1. ordered AgInTe$_{1.5}$S$_{0.5}$ (C2, #5): r2SCAN+rVV10 enthalpy of formation -0.37 eV atom⁻¹
2. CuCl$_{2}$ (cupric chloride) (I$\bar{4}$2d, #122): r2SCAN+U G 9 GPa, Young's modulus 21 GPa